Computed values

We ran r2SCAN on the O interstitial at SiO₂/4H-SiC interfaces on the two polar faces (2.2 Å into the 4H-SiC from interface 2, the C face, (000-1), of 4H-SiC against SiO2, bonded to 3 Si at charge +2, bonded to 1 C + 2 Si at charge -2, Fermi level at the VBM of 4H-SiC, against O2 molecules) (remark: one site in one model; involves a charge that breaks a bond of the interface's own; not checked against measurements) and found that its formation energy (charge -1) is 1.98 eV and its formation energy (charge -2) is 4.56 eV.
When an In atom (bonded to 6 O; 3.70 Å from the defect) at interstitial H (charge +1; as a hydroxyl; nearest metals Ga at 2.4 Å, Ga at 2.7 Å, Ga at 2.7 Å, Ga at 3.4 Å and In at 3.5 Å) in amorphous mixed oxide of indium, gallium and zinc in the atomic proportions 2:3:1 is calculated with r2SCAN (remark: such values missed their lab check, which had only other elements; a learned potential made the glass), the quadrupole coupling C_Q of ¹¹⁵In is 171 MHz and the field-gradient asymmetry η is 0.73.
When a surface Ti atom (bonded to 5 N, and to Ga of the adsorbate; 0.1 Å below the adsorbate-free surface's top heavy atom) beside the adsorbed product of the step GaEt3 → GaEt2* + Et* on bare TiN(100) (coverage 0.86 per nm²) is calculated with r2SCAN ΔSCF on r2SCAN+rVV10 geometries (remark: its lab check passed, but had no case like this; its calibration, in a metal, may not carry over; the product may have lower forms), the core-level Ti 2p3/2 binding energy (from the Fermi level, calibrated to one measured line) is 454.63 eV.
When thermal ALD of CuAl2 on Al/Cu-terminated θ-CuAl2(101) from Cu(acac)2, then Al(CH3)3, then H2 (doses: 10 Pa for 2 s then 100 Pa for 10 s then 100 Pa for 10 s, with 5 s purges, acac: acetylacetonate) is calculated with a mean-field microkinetic model on optB88-vdW//rev-vdW-DF2 (worse than guessing on published processes) (remark: this model missed its lab check; growth from the precursor alone may be false; the precursor already loosens a ligand as it lands; the model has no sink for the precursor's carbon, so any that stays limits growth; saturation is unsure, as dense layers rebuild the surface; no growth of CuAl2, with solid C favoured; that may be false, as this functional puts deposition too far uphill; not yet steady), the net Al growth per cycle (200 °C) is 0.0067 atoms/nm² and the net Cu growth per cycle (200 °C) is 0.017 atoms/nm².
When niobium at the carbon position in zinc-blende carborundum (q = +1, with off-site relaxation of the niobium atom) is calculated with PBEsol (partly with r2SCAN force constants) + T-matrix (remark: not checked against measurements; the defect's scattering is probably a little low; a charged defect's resonance can depend on the cell's size; from a small supercell, whose images affect the defect strongly), the lowest resonant phonon-scattering frequency (sharp or broad, from the scattering phase shifts) is 3.8 THz.
When substitutional In on an Hf site near the amorphous HfO₂/amorphous InGa₃Zn₂O₈ interface (interface 1, 1.5 Å into amorphous HfO₂, O coordination 5, Fermi energy at the top of the a-InGa₃Zn₂O₈ valence band, referenced to tetragonal In and hcp Hf) is calculated with HSE06 (remark: one site in one model; a hybrid's energy for a metal is a doubtful reference; not checked against measurements), the formation energy (charge 0) is 8.14 eV and the formation energy (charge -1) is 8.87 eV.
When Au on Zr's site in monoclinic ZrO2 [P21/c] (charge 0, spin 1/2, about C1 symmetry, nucleus: Zr with 7 O at 2.08 to 2.18 Å, 2.08 Å from the atom with the most spin) is calculated with DD-PBE0 on HSE06 geometries (remark: this charge is never the stable one), the quadrupole coupling eQVzz/h of ⁹¹Zr is -41.3 MHz and the net spin on the atom (in its Voronoi cell) is -0.018 electrons.
We ran BEEF-vdW on rescaled rev-vdW-DF2 geometries on Rh-doped stepped Ir(211) (one substitutional dopant in the top plane) (remark: the same calculation in rev-vdW-DF2 missed its lab check on pure metals) and found that its substitution energy (Rh taken from solid Rh, Ir returned to solid Ir) is -0.37 eV and its segregation energy (from the like site 4.6 Å deep, negative if this site is favored) is -0.31 eV.
We ran r2SCAN + T-matrix and Boltzmann transport on a substitutional magnesium impurity in diamond (carbon) (neutral charge state, spin magnetic moment 2 μB) (remark: this method missed its lab check; leaves out scattering by the defect's spin or reorientation; rough, as its spin state depends on the k-points; rough, as a distortion around the defect is nearly unstable; sensitive to a small gap between the defect's levels) and found that its threshold defect concentration (lowering the lattice thermal conductivity at 300 K by 10%) is 3.8e+17 cm⁻³ and its threshold defect concentration (lowering the lattice thermal conductivity at 300 K by 50%) is 7.6e+18 cm⁻³.
When an intermediate in the gas-phase ligand-exchange reaction NbI₅ + TiCl₄ → NbClI₄ + TiCl₃I (singlet state, old and new bonds both present) is calculated with ωB97X-D3(BJ), the entropy at 298 K and 1 bar relative to the separated reactants is -181.4 J/(mol K), the I-Ti distance (additional bond between the two reactants) is 2.83 Å, the I-Ti Mayer bond order (additional bond between the two reactants) is 0.58 and the total Hirshfeld charge on the first reactant's atoms is 0.28 e.
When intact adsorbed pyridine on clean (110) surface of tantalum (coverage 0.81 × 10¹⁴ cm⁻²) is calculated with r2SCAN on r2SCAN+rVV10 geometries, the work function with the adsorbate is 4.11 eV.
We ran HISS on a substitutional cadmium impurity in diamond cubic elemental silicon (total spin moment of 1 μB in the -1 charge state and 0 μB in the -2 charge state) (remark: such values missed their lab check) and found that its emission width at 0 K (electron capture at charge -1) is 0.15 eV and its emission width at 0 K (hole capture at charge -2) is 0.14 eV.